First-principles data

At the scalar-relativistic r²SCAN level, an isolated pair of neutral B and Cl atoms (lowest electronic state found, positive if the Cl end is positive) shows a dipole moment (0.7 Å apart) of 0.40 D, a dipole moment (0.8 Å apart) of 4.75 D, a dipole moment (0.9 Å apart) of 4.90 D, a dipole moment (1 Å apart) of 4.84 D, a dipole moment (1.1 Å apart) of 4.71 D and a dipole moment (1.2 Å apart) of 4.48 D.
At the PBE0-D3(BJ) level, gaseous MnCp(C2Me2)(CO)2 (C2Me2: 2-butyne) shows a dipole moment of 3.02 D, a HOMO energy of -5.73 eV, a theoretical HOMO-LUMO gap of 5.43 eV, a zero-point energy of 498.5 kJ/mol, a standard entropy at 298 K of 498 J/(mol K) and a harmonic wavenumber of the strongest infrared band of 2075 cm-1.
At the ωB97M-V without VV10//ωB97X-D3(BJ) level, gaseous SeCl(SH) (name: chloro(sulfanyl)selenium) shows a dipole moment of 1.62 D.
According to ωB97X-D3(BJ), gaseous W(OSiH3)F5 has a dipole moment of 4.05 D.
At the ωB97M-V without VV10//ωB97X-D3(BJ) level, gaseous ZnH(SiMe3) (name: hydrido(trimethylsilyl)zinc) shows a dipole moment of 0.96 D.
According to PBE0-D3(BJ), gaseous SbI has a dipole moment of 1.40 D, a HOMO energy of -6.26 eV, a theoretical HOMO-LUMO gap of 3.21 eV, a zero-point energy of 1.3 kJ/mol, a standard entropy at 298 K of 268 J/(mol K) and a harmonic wavenumber of the strongest infrared band of 211 cm-1.
According to PBE0-D3(BJ), gaseous W(NMe2)5 has a dipole moment of 0.30 D, a HOMO energy of -4.02 eV, a theoretical HOMO-LUMO gap of 2.96 eV, a zero-point energy of 1080.8 kJ/mol, a standard entropy at 298 K of 664 J/(mol K) and a harmonic wavenumber of the strongest infrared band of 2963 cm-1.
According to ωB97M-V without VV10//ωB97X-D3(BJ), gaseous Y(iPr-fmd) (name: (N,N'-diisopropylformamidinato)yttrium) has a dipole moment of 3.37 D.
According to ωB97M-V without VV10//ωB97X-D3(BJ), gaseous HCN (name: hydrogen cyanide) has a dipole moment of 3.06 D and a mean static electronic polarizability of 2.55 Å³.
According to ωB97M-V without VV10//ωB97X-D3(BJ), gaseous AlH2I (name: dihydridoiodoaluminium) has a dipole moment of 1.02 D.
According to rev-vdW-DF2, gaseous Hf(C6H10NO2)2(OtBu)2 (C6H10NO2 has SMILES CC([O-])=CC(=O)N(C)C) (from the crystal with space group C2/c, 2 formula units per primitive cell, hypothetical packing copied from the Ti analogue) has a dipole moment of 8.87 D and a mean Hf-O bond length of 2.076 Å.
According to rev-vdW-DF2, gaseous NbCl5, the monomer of Nb2Cl10 (from the crystal with space group C2/m, 3 formula units per primitive cell) has a dipole moment of 0.00 D and a lowest harmonic wavenumber of 57 cm-1.
According to PBE0-D3(BJ), gaseous AsCl3 has a dipole moment of 1.55 D, a HOMO energy of -8.65 eV, a theoretical HOMO-LUMO gap of 6.75 eV, a zero-point energy of 10.1 kJ/mol, a standard entropy at 298 K of 327 J/(mol K) and a harmonic wavenumber of the strongest infrared band of 393 cm-1.
At the PBE0-D3(BJ) level, gaseous [Ca(OEt)2]2 shows a dipole moment of 0.19 D, a HOMO energy of -6.36 eV, a theoretical HOMO-LUMO gap of 5.29 eV, a zero-point energy of 729.9 kJ/mol, a standard entropy at 298 K of 669 J/(mol K) and a harmonic wavenumber of the strongest infrared band of 1215 cm-1.
At the PBE0-D3(BJ) level, gaseous NbF4(NEtMe) shows a dipole moment of 4.77 D, a HOMO energy of -8.00 eV, a theoretical HOMO-LUMO gap of 5.53 eV, a zero-point energy of 313.7 kJ/mol, a standard entropy at 298 K of 464 J/(mol K) and a harmonic wavenumber of the strongest infrared band of 663 cm-1.
According to PBE0-D3(BJ), gaseous [Nb(OEt)5]2 has a dipole moment of 0.72 D, a HOMO energy of -7.14 eV, a theoretical HOMO-LUMO gap of 6.18 eV, a zero-point energy of 1855.9 kJ/mol, a standard entropy at 298 K of 1108 J/(mol K) and a harmonic wavenumber of the strongest infrared band of 1169 cm-1.
At the PBE0-D3(BJ) level, gaseous AlH2Cl shows a dipole moment of 1.29 D, a HOMO energy of -8.59 eV, a theoretical HOMO-LUMO gap of 6.91 eV, a zero-point energy of 37.8 kJ/mol and a standard entropy at 298 K of 253 J/(mol K).
At the scalar-relativistic r²SCAN level, a pair of neutral Rh and Te atoms in vacuum (lowest electronic state found, positive if the Te end is positive) shows a dipole moment (0.8 Å apart) of 2.52 D, a dipole moment (0.9 Å apart) of 1.76 D, a dipole moment (1 Å apart) of 1.05 D, a dipole moment (1.1 Å apart) of 0.96 D, a dipole moment (1.2 Å apart) of 0.04 D and a dipole moment (1.3 Å apart) of 0.91 D.
According to scalar-relativistic r²SCAN, a pair of neutral Cl and Cs atoms in vacuum (lowest electronic state found, positive if the Cs end is positive) has a dipole moment (1.2 Å apart) of 0.72 D, a dipole moment (1.3 Å apart) of 0.82 D, a dipole moment (1.4 Å apart) of 0.98 D, a dipole moment (1.5 Å apart) of 0.54 D, a dipole moment (1.6 Å apart) of 0.09 D and a dipole moment (1.8 Å apart) of 0.70 D.
At the PBE0-D3(BJ) level, gaseous GaMe2(vinyl) shows a dipole moment of 0.03 D, a HOMO energy of -7.50 eV, a theoretical HOMO-LUMO gap of 6.37 eV, a zero-point energy of 296.4 kJ/mol, a standard entropy at 298 K of 389 J/(mol K) and a harmonic wavenumber of the strongest infrared band of 582 cm-1.
At the PBE0-D3(BJ) level, gaseous Pb(NEtMe)4 shows a dipole moment of 1.00 D, a HOMO energy of -5.68 eV, a theoretical HOMO-LUMO gap of 4.28 eV, a zero-point energy of 1152.8 kJ/mol, a standard entropy at 298 K of 714 J/(mol K) and a harmonic wavenumber of the strongest infrared band of 2952 cm-1.
According to scalar-relativistic r²SCAN, a pair of neutral Li and Xe atoms in vacuum (lowest electronic state found, positive if the Xe end is positive) has a dipole moment (0.35 Å apart) of 2.82 D, a dipole moment (0.4 Å apart) of 3.26 D, a dipole moment (0.45 Å apart) of 3.43 D, a dipole moment (0.5 Å apart) of 3.29 D, a dipole moment (0.6 Å apart) of -0.05 D and a dipole moment (0.7 Å apart) of 0.14 D.
According to ωB97M-V without VV10//ωB97X-D3(BJ), gaseous Ge(NCO)4 (name: tetrakis(isocyanato)germane) has a dipole moment of 0.03 D.
According to ωB97M-V without VV10//ωB97X-D3(BJ), gaseous ZnMe(dmp) (name: (3-dimethylaminopropyl)(methyl)zinc) has a dipole moment of 2.93 D.
According to scalar-relativistic r²SCAN, a pair of neutral C and Ni atoms in vacuum (lowest electronic state found, positive if the Ni end is positive) has a dipole moment (0.1 Å apart) of -1.81 D, a dipole moment (0.125 Å apart) of -1.43 D, a dipole moment (0.15 Å apart) of -1.04 D, a dipole moment (0.2 Å apart) of -0.75 D, a dipole moment (0.25 Å apart) of -0.98 D and a dipole moment (0.3 Å apart) of -1.38 D.
At the PBE0-D3(BJ) level, gaseous [MoMe5]2 (remark: a ground state's spin is unsure) shows a dipole moment of 2.39 D, a HOMO energy of -5.61 eV, a theoretical HOMO-LUMO gap of 4.20 eV, a zero-point energy of 932.3 kJ/mol, a standard entropy at 298 K of 737 J/(mol K) and a harmonic wavenumber of the strongest infrared band of 3100 cm-1.
According to ωB97X-D3(BJ), gaseous WCl6 has a dipole moment of 0.01 D.
At the ωB97X-D3(BJ) level, gaseous Sc(SiH2Br)Br2 shows a dipole moment of 2.56 D.
At the ωB97M-V without VV10//ωB97X-D3(BJ) level, gaseous Si(NHtBu) (name: (tert-butylamido)silicon) shows a dipole moment of 2.36 D.
At the scalar-relativistic r²SCAN level, an isolated pair of neutral P and Kr atoms (lowest electronic state found, positive if the Kr end is positive) shows a dipole moment (3 Å apart) of 0.60 D, a dipole moment (3.25 Å apart) of 0.34 D and a dipole moment (3.5 Å apart) of 0.19 D.
At the scalar-relativistic r²SCAN level, a pair of neutral Os and Bi atoms in vacuum (lowest electronic state found, positive if the Bi end is positive) shows a dipole moment (1.6 Å apart) of 1.33 D, a dipole moment (1.8 Å apart) of 0.04 D, a dipole moment (2 Å apart) of 0.24 D, a dipole moment (2.2 Å apart) of 0.42 D and a dipole moment (2.4 Å apart) of 0.49 D.
At the rev-vdW-DF2 level, gaseous Nb(C5H4tBu)2Cl2 (from the crystal with space group P212121, 4 formula units per primitive cell) shows a dipole moment of 5.76 D, a mean Nb-Cl bond length of 2.438 Å and a mean Nb-C bond length of 2.430 Å.